{"formula": "rhombohedral Sb₂Se₂Te", "sg": "R3̄m", "case": "vanadium on the antimony site, 1 in 14", "xc": "r²SCAN+rVV10", "total spin moment ms of the cell [μ_B]": 2, "maximum spin magnetic moment on a single atom [μ_B]": 2.265}
{"formula": "alpha-PbO2", "sg": "Pbcn", "case": "Fe substituting for Pb, 6.25% Fe", "xc": "r²SCAN+rVV10", "remark": "doubtful: the moment doesn't fit the electron count, so bands are partly filled on this k-mesh", "total spin moment ms of the cell [μ_B]": 2.996, "maximum spin magnetic moment on a single atom [μ_B]": 2.321}
{"formula": "chalcopyrite AIS", "sg": "I4̄2d", "case": "iridium on the indium site (Ir(In)), 1 in 8", "xc": "TASK", "remark": "doubtful: the moment doesn't fit the electron count, so bands are partly filled on this k-mesh", "total spin moment ms of the cell [μ_B]": 0.662, "maximum spin magnetic moment on a single atom [μ_B]": 0.394}
{"formula": "monoclinic Mg₃Y₂Si₃N₈", "sg": "Pm", "case": "neutral missing magnesium atom (v(Mg)) (site 2 of 2), 32-atom cell", "xc": "PBEsol", "total spin moment ms of the cell [μ_B]": 2, "maximum spin magnetic moment on a single atom [μ_B]": 0.630}
{"formula": "orthorhombic LaTaN₂O", "sg": "Pmc2₁", "case": "carbon on the nitrogen site (C(N)) (6-fold site), 1 in 16", "xc": "PBEsol", "total spin moment ms of the cell [μ_B]": 1, "maximum spin magnetic moment on a single atom [μ_B]": 0.299}
{"formula": "tetragonal AlTiTaO₆", "sg": "P4₂nm", "case": "neutral missing aluminum atom (v(Al)), 36-atom cell", "xc": "TM", "remark": "doubtful: the moment doesn't fit the electron count, so bands are partly filled on this k-mesh", "total spin moment ms of the cell [μ_B]": 1.963, "maximum spin magnetic moment on a single atom [μ_B]": 0.293}
{"formula": "orthorhombic ordered K₀.₅Na₀.₅BiTi₂O₆", "sg": "Amm2", "case": "germanium on the bismuth site (Ge(Bi)) (site 2 of 2), 1 in 4", "xc": "TASK", "total spin moment ms of the cell [μ_B]": 1, "maximum spin magnetic moment on a single atom [μ_B]": 0.417}
{"formula": "AlB2N3", "sg": "Pm", "case": "neutral Al vacancy (site 1 of 2), 48-atom cell", "xc": "PBEsol", "total spin moment ms of the cell [μ_B]": 2.998, "maximum spin magnetic moment on a single atom [μ_B]": 0.500}
{"formula": "orthorhombic Cs₂IrOCl₅", "sg": "Cmcm", "case": "fluorine on the oxygen site (F(O)), 1 in 4", "xc": "LDA", "total spin moment ms of the cell [μ_B]": 6.991, "maximum spin magnetic moment on a single atom [μ_B]": 0.920}
{"formula": "orthorhombic SnAl₂O₄", "sg": "Ama2", "case": "neutral interstitial copper atom (Cuᵢ), 42-atom cell", "xc": "r²SCAN+D3(BJ)", "total spin moment ms of the cell [μ_B]": 1, "maximum spin magnetic moment on a single atom [μ_B]": 0.181}
{"formula": "monoclinic LiVF₆", "sg": "C2/m", "case": "neutral missing fluorine atom (Va(F)) (site 1 of 2), 32-atom cell", "xc": "PBEsol+SOC", "total spin moment ms of the cell [μ_B]": 0.995, "maximum spin magnetic moment on a single atom [μ_B]": 0.586, "largest single-atom μ_orb (magnitude) [μ_B]": 0.040}
{"formula": "K4Hf5O12", "sg": "P-3m1", "case": "neutral K vacancy (site 2 of 2), 42-atom cell", "xc": "PBEsol", "remark": "doubtful: the moment doesn't fit the electron count, so bands are partly filled on this k-mesh", "total spin moment ms of the cell [μ_B]": 0.739, "maximum spin magnetic moment on a single atom [μ_B]": 0.167}
{"formula": "graphite (carbon)", "sg": "P6₃/mmc", "case": "substitutional cobalt (Co(C)) (site 1 of 2), 2.08% Co", "xc": "rev-vdW-DF2", "remark": "doubtful: the moment doesn't fit the electron count, so bands are partly filled on this k-mesh", "total spin moment ms of the cell [μ_B]": 0.794, "maximum spin magnetic moment on a single atom [μ_B]": 0.176}
{"formula": "chalcopyrite magnesium silicon phosphide", "sg": "I4̄2d", "case": "iridium on the magnesium site (Ir(Mg)), 1 in 10", "xc": "AM05+SOC", "remark": "doubtful", "total spin moment ms of the cell [μ_B]": 0.298, "maximum spin magnetic moment on a single atom [μ_B]": 0.094, "largest single-atom μ_orb (magnitude) [μ_B]": 0.029}
{"formula": "orthorhombic Cu₂FeSiSe₄", "sg": "Fmm2", "case": "neutral copper-on-iron antisite (Cu(Fe)), 32-atom cell", "xc": "vdW-DF2", "remark": "doubtful: the moment doesn't fit the electron count, so bands are partly filled on this k-mesh", "total spin moment ms of the cell [μ_B]": 3.288, "maximum spin magnetic moment on a single atom [μ_B]": 2.940}
{"formula": "cubic indium germanate", "case": "platinum on the indium site (Pt(In)), 1 in 8", "xc": "r²SCAN", "total spin moment ms of the cell [μ_B]": 1, "maximum spin magnetic moment on a single atom [μ_B]": 0.548}